hybrid DFT (HSE06) predicts that NaLiZnO2 [P3m1] has a calculated bandgap of 3.45 eV. hybrid DFT (HSE06) predicts that SrMgC4 [R32] has a calculated direct band gap of 3.89 eV.